DFT results

Q: What does r2SCAN+rVV10//rev-vdW-DF2 give for the reaction Al(acac)(CH3)* → Al(CH3)* + acac* on Rh(111) (acac: acetylacetonate) (remark: the same calculation in rev-vdW-DF2 missed its lab check; the slab's lower magnetic state isn't used)?
A: The intrinsic activation energy of the surface step, from the adsorbed reactant is 1.36 eV.

Q: What does r2SCAN+rVV10//rev-vdW-DF2 give for the reaction CH* → C* + H* on Mo(111) (remark: the same calculation in rev-vdW-DF2 missed its lab check)?
A: The intrinsic activation energy of the surface step, from the adsorbed reactant is 0.78 eV.

Q: What does RPBE//rev-vdW-DF2 give for the surface reaction Ta(NH3)F4* → TaF4* + NH3* on the N termination of ε-phase TaN(10-11) (remark: the barrier may be too low, as DFT didn't follow the whole path)?
A: The intrinsic activation energy of the surface step, from the adsorbed reactant is 0.67 eV.

Task: estimate the optB88-vdW//rev-vdW-DF2 result for the reaction Si3H8* → SiH3SiH2SiH2* + H* on Si-terminated tetragonal MoSi2(112) precovered with 16.9 Si per nm² (1.24 nm² cell) (remark: the same calculation in rev-vdW-DF2 missed its lab check on clean surfaces' barriers; the surface itself rearranges; the layer rearranges into a lower form than its reference; the layer has a lower arrangement that the search missed; counts from the reactant's rearranged layer).
Answer: intrinsic activation energy of the surface step, from the adsorbed reactant 0.55 eV and reverse Ea relative to isolated adsorbed products 1.83 eV

Task: estimate the r2SCAN+rVV10//rev-vdW-DF2 result for Mo(HBr)(NH2)* dissociation to Mo(NH2)* + HBr* on β-Mo2N(001) (Mo/N termination) (remark: the same calculation in rev-vdW-DF2 missed its lab check).
Answer: intrinsic activation energy of the surface step, from the adsorbed reactant 0.37 eV

Q: What does r2SCAN+rVV10//rev-vdW-DF2 give for the reaction Ir(EtCp)(cod)* → Ir(cyclo[CCH2CH2CHCHCH2CH2CH])(EtCp)* + H* on Ir(211) (cod: 1,5-cyclooctadiene) (remark: the same calculation in rev-vdW-DF2 missed its lab check)?
A: The intrinsic activation energy of the surface step, from the adsorbed reactant is 0.27 eV and the apparent activation barrier, referenced to the gas-phase reactant is -4.87 eV.

Task: estimate the optB88-vdW//rev-vdW-DF2 result for CH3OH(ads) → CH3O(ads) + H(ads) on Al-terminated Al3Ta(110) (remark: the same calculation in rev-vdW-DF2 missed its lab check).
Answer: intrinsic activation energy of the surface step, from the adsorbed reactant 0.49 eV and apparent activation barrier, referenced to the gas-phase reactant -0.27 eV

Q: What does r2SCAN+rVV10//rev-vdW-DF2 give for the SiHCH3_ads → CH3_ads + SiH_ads step on the Ru/Si-terminated surface of CsCl-type RuSi(110) (remark: the same calculation in rev-vdW-DF2 missed its lab check)?
A: The intrinsic activation energy of the surface step, from the adsorbed reactant is 1.26 eV.

Task: estimate the RPBE//rev-vdW-DF2 result for the loss of one H atom from adsorbed H2O to the Ru(0001) surface, leaving OH* and H*, at an oxygen precoverage of 11.8 atoms per nm² (A = 1.02 nm²) (remark: the layer rearranges into a higher form than its reference, and a lower one may exist).
Answer: intrinsic activation energy of the surface step, from the adsorbed reactant 1.58 eV

Q: What does r2SCAN+rVV10//rev-vdW-DF2 give for SiF2I2* → SiF2I* + I* on Ni/Si-terminated NiSi(111) (remark: the same calculation in rev-vdW-DF2 missed its lab check)?
A: The intrinsic activation energy of the surface step, from the adsorbed reactant is 0.31 eV and the apparent activation barrier, referenced to the gas-phase reactant is -0.32 eV.

Task: estimate the RPBE//rev-vdW-DF2 result for the elementary step CH3NHCH2* + * → CH3NHCH* + H* on Co(0001).
Answer: intrinsic activation energy of the surface step, from the adsorbed reactant 0.58 eV

Task: estimate the r2SCAN+rVV10//rev-vdW-DF2 result for the reaction cyclo[CH(SiI)CHCHCHCH]* → (Cp)* + SiI* on Si-terminated NbSi2(10-12) (remark: the same calculation in rev-vdW-DF2 missed its lab check; the barrier may be too low, as DFT didn't follow the whole path).
Answer: intrinsic activation energy of the surface step, from the adsorbed reactant 0.60 eV

Q: What does RPBE//rev-vdW-DF2 give for the loss of the acetylacetonate ligand from Al(CH3CH(CH2)CH3)(acac)* to give Al(CH3CH(CH2)CH3)* and acac* on Al/Sc-terminated Al3Sc(111) (acac: acetylacetonate) (remark: DFT didn't follow the whole path)?
A: The intrinsic activation energy of the surface step, from the adsorbed reactant is 0.50 eV.

Q: What does optB88-vdW//rev-vdW-DF2 give for the reaction cyclo[CH2CH2CH2CHCHCH]* → chd* + H* on Al-terminated Al3Ti(110) (chd: 1,3-cyclohexadiene) (remark: the same calculation in rev-vdW-DF2 missed its lab check)?
A: The intrinsic activation energy of the surface step, from the adsorbed reactant is 1.27 eV.

Q: What does optB88-vdW//rev-vdW-DF2 give for the splitting of SiCl2N(CH3)2* into N(CH3)2* and SiCl2* on the NiSi2(111) surface with silicon as the outermost layer (remark: the same calculation in rev-vdW-DF2 missed its lab check)?
A: The intrinsic activation energy of the surface step, from the adsorbed reactant is 0.54 eV.

Task: estimate the optB88-vdW//rev-vdW-DF2 result for CH3CH(CH)CH3* → CH3CH(C)CH3* + H* on Al/Ni-terminated NiAl(110) (remark: the same calculation in rev-vdW-DF2 missed its lab check).
Answer: intrinsic activation energy of the surface step, from the adsorbed reactant 0.38 eV